First-principles data

compound, case, theory, electron affinity [eV]
GeAsSe, "Ga substituting for Ge (site 2 of 2) in a sheet, 1 in 8", HSE03, 5.82